First-principles data

## CdP (Pbca), temperature: 300
derived from AMSET without the carriers' screening of phonons (r2SCAN's bands fitted to HSE06's, with spin-orbit coupling), and from the phonons' Boltzmann equation (r2SCAN+rVV10) results
peak figure of merit with electrons at 900 K for the lattice scaled from 300 K: 1.87

## LiCr(TeO3)2 (I-42d)
r2SCAN+U results
largest atomic moment: 2.43 μB
magnetisation: 0.24 T
lead of parallel spins over the best other order: 1 meV per magnetic atom

## RbGdTi2O6 (Cmc21)
DFT-HSE06 results
calculated least direct gap: 4.51 eV
calculated band gap with spin-orbit coupling: 4.51 eV
density: 5.62 g/cm³
energy above competing phases: 81 meV/atom

## Mg2In4Se3S5 (Cm)
r2SCAN+rVV10 results
bulk modulus: 70 GPa

## Sc2TiB4N (R-3m)
DFT-PBEsol results
magnetic moment: 0.00 μB/atom

## Mg2AuIn (P4/mmm), spin-orbit: if heavy
Ziman's formula (on r2SCAN's electron-phonon coupling, with PBEsol's spin-orbit correction) results
rise of the phonon-limited resistivity with temperature at 300 K in r2SCAN, with any correction for spin-orbit coupling: 0.345 % per K

## InBi3 (R-3m)
r2SCAN+rVV10 results
shear modulus: 18 GPa
Young's modulus: 48 GPa

## Li2PtIn (F-43m)
DFT-r2SCAN results
magnetic moment: 0.00 μB/atom

## K2CdSnTeSeS2 (Cm)
r2SCANh results
volume: 29.3 Å³/atom

## BaS8 (C2/c)
DFT-r2SCAN results
lowest frequency by r2SCAN among the optical phonons at the zone's centre and the waves that double the cell: -16 cm⁻¹

## Mn3Te (Cmcm)
DFT-r2SCAN results
formation energy: -0.12 eV/atom

## MgZr2 (R-3m)
DFT-r2SCAN results
formation energy: 0.04 eV/atom